Ca2 S1 Se2 Sr1 [Immm], -3.6% (001) biaxial strain, out-of-plane dimension fixed
functional: r²SCAN
mean nearest-neighbour distance: 2.879 Å
shortest S–X distance (X in the first shell): 2.876 Å
maximum first-shell S–neighbour separation r_max: 2.879 Å

Sr6ZrSe8 [Fm-3m], on the lattice of Ca6ZrSe8
functional: r²SCAN
mean nearest-neighbour distance: 2.834 Å
Sr-site bond length averaged over the 6 nearest neighbours: 2.951 Å

Cd4 S1 Se1 Te2 [P-42m], under +6.75% shear between [001] and [100]
functional: HSE
mean nearest-neighbour distance: 2.657 Å
shortest Se–X distance (X in the first shell): 2.685 Å
maximum first-shell Se–neighbour separation r_max: 2.694 Å

SrSn2N2 [R-3m], on the lattice of CaSn2N2
functional: r2SCAN+D3(BJ)
mean nearest-neighbour distance: 2.345 Å
Sr-site bond length averaged over the 6 nearest neighbours: 2.574 Å

Al1 Ga1 N3 Sc1 [I4mm], +1.6% strain along [001], no Poisson relaxation
functional: r²SCAN
mean nearest-neighbour distance: 2.047 Å
shortest Ga–X distance (X in the first shell): 2.009 Å
maximum first-shell Ga–neighbour separation r_max: 2.296 Å

K1 Lu1 Se2 [P-3m1], +2% (10-10) biaxial strain, out-of-plane dimension fixed
functional: r²SCAN
mean nearest-neighbour distance: 2.976 Å
shortest K–X distance (X in the first shell): 3.383 Å
maximum first-shell K–neighbour separation r_max: 3.397 Å

Al1 Pd2 Sr1 Ti1 [I-4m2], in the unit cell of SrScPd2Al
functional: r²SCAN
mean nearest-neighbour distance: 2.763 Å
Ti-site bond length averaged over the 4 nearest neighbours: 2.611 Å

La2 Pd1 Si3 [Pmm2], +3% (001) biaxial strain, out-of-plane dimension fixed
functional: r²SCAN
mean nearest-neighbour distance: 2.701 Å
shortest Pd–X distance (X in the first shell): 2.413 Å
maximum first-shell Pd–neighbour separation r_max: 2.456 Å

Al2 Cu1 Nb1 [P4/mmm], in the unit cell of TiNbAl2
functional: r²SCAN
mean nearest-neighbour distance: 2.814 Å
Cu-site bond length averaged over the 12 nearest neighbours: 2.844 Å

ordered Ti0.75Hf0.25 [Amm2], in the unit cell of Ti3Nb
functional: r²SCAN
mean nearest-neighbour distance: 2.794 Å
Hf-site bond length averaged over the 14 nearest neighbours: 3.094 Å

Ba1 Cu1 Ga1 [P4/nmm], in the unit cell of BaPdGa
functional: GGA-PBEsol
mean nearest-neighbour distance: 2.794 Å
Cu-site bond length averaged over the 4 nearest neighbours: 2.540 Å

Cu1 Li4 Si1 [P4/mmm], in the unit cell of Au4CuSi
functional: r²SCAN
mean nearest-neighbour distance: 2.575 Å
Li-site bond length averaged over the 10 nearest neighbours: 2.821 Å

Sc2InN3 [Immm], +3% uniaxial strain along [100], other dimensions held
functional: r²SCAN
mean nearest-neighbour distance: 2.265 Å
shortest Sc–X distance (X in the first shell): 2.255 Å
maximum first-shell Sc–neighbour separation r_max: 2.321 Å

Lu1 O4 Ta1 [I41/a]
functional: r²SCAN
remark: doubtful: two programs disagree under PBEsol
mean nearest-neighbour distance: 1.948 Å

CdZnSSe [R3m], on the lattice of HgZnSSe
functional: r²SCAN
mean nearest-neighbour distance: 2.423 Å
Cd-site bond length averaged over the 4 nearest neighbours: 2.568 Å

Hf2PtSe3Te3 [Cm], -3% uniaxial strain along [010], other dimensions held
functional: r2SCAN+D3(BJ)
mean nearest-neighbour distance: 2.639 Å
shortest Te–X distance (X in the first shell): 2.681 Å
maximum first-shell Te–neighbour separation r_max: 2.930 Å

Sc2 Se3 [R-3c], in the unit cell of Sc2S3
functional: r²SCAN
mean nearest-neighbour distance: 2.555 Å
Se-site bond length averaged over the 4 nearest neighbours: 2.596 Å

Hf3 Mo2 Pd1 [P4/mmm], in the unit cell of Nb3Mo2Pd
functional: r²SCAN
mean nearest-neighbour distance: 2.773 Å
Hf-site bond length averaged over the 14 nearest neighbours: 2.975 Å

CsCl-type CoAl, under +3.6% shear between [110] and [001]
functional: r²SCAN
mean nearest-neighbour distance: 2.404 Å
shortest Al–X distance (X in the first shell): 2.404 Å
maximum first-shell Al–neighbour separation r_max: 2.487 Å

TiRhCuGa [F-43m], on the lattice of TiRhCuSn
functional: r²SCAN
mean nearest-neighbour distance: 2.711 Å
Ga-site bond length averaged over the 8 nearest neighbours: 2.711 Å

Ni1 Sc2 Zn1 [Amm2], in the unit cell of Y2NiZn
functional: r²SCAN
mean nearest-neighbour distance: 2.662 Å
Sc-site bond length averaged over the 7 nearest neighbours: 2.956 Å

ordered K2Se0.5Te0.5 [R-3m], in the unit cell of Rb4SeTe
functional: r²SCAN
mean nearest-neighbour distance: 3.534 Å
mean first-shell distance ⟨R⟩ for the K site: 3.809 Å

Mo1 S3 Se1 Ti1 [P3m1], +2.25% strain along [11-20], no Poisson relaxation
functional: r2SCAN+D3(BJ)
mean nearest-neighbour distance: 2.437 Å
shortest Ti–X distance (X in the first shell): 2.421 Å
maximum first-shell Ti–neighbour separation r_max: 2.438 Å

CdZn6S7 [R3m], +1.8% shear strain between [11-20] and [0001]
functional: HSE
mean nearest-neighbour distance: 2.358 Å
shortest S–X distance (X in the first shell): 2.341 Å
maximum first-shell S–neighbour separation r_max: 2.534 Å

Au2 Lu1 Rh1 [P4/mmm], in the unit cell of ScRhAu2
functional: r²SCAN
mean nearest-neighbour distance: 2.798 Å
Lu-site bond length averaged over the 12 nearest neighbours: 2.862 Å

alpha-BeO, +2% strain along [11-20], no Poisson relaxation
functional: r²SCAN
mean nearest-neighbour distance: 1.651 Å
shortest Be–X distance (X in the first shell): 1.651 Å
maximum first-shell Be–neighbour separation r_max: 1.662 Å

Al3 As1 P2 [I-4m2], +3% (001) biaxial strain, out-of-plane dimension fixed
functional: r²SCAN
mean nearest-neighbour distance: 2.438 Å
shortest As–X distance (X in the first shell): 2.483 Å
maximum first-shell As–neighbour separation r_max: 2.483 Å

Ca1 H1 In1 Si1 [P3m1], in the unit cell of CaInGeH
functional: HSE
mean nearest-neighbour distance: 2.250 Å
Si-site bond length averaged over the 3 nearest neighbours: 2.611 Å

Pb2MgSSe2 [Imm2], +1.5% uniaxial strain along [100], other dimensions held
functional: r²SCAN
mean nearest-neighbour distance: 2.855 Å
shortest S–X distance (X in the first shell): 2.673 Å
maximum first-shell S–neighbour separation r_max: 3.127 Å

NbAgCo4 [F-43m], on the lattice of NbAgCu4
functional: GGA-PBEsol
mean nearest-neighbour distance: 2.540 Å
Co-site bond length averaged over the 6 nearest neighbours: 2.403 Å

P1 Pt3 Sr1 [I4mm], in the unit cell of CaPt3P
functional: r²SCAN
mean nearest-neighbour distance: 2.428 Å
Sr-site bond length averaged over the 16 nearest neighbours: 3.213 Å

K4SiGeSb4 [I222], on the lattice of K4SiGeAs4
functional: HSE
mean nearest-neighbour distance: 2.872 Å
Sb-site bond length averaged over the 2 nearest neighbours: 2.574 Å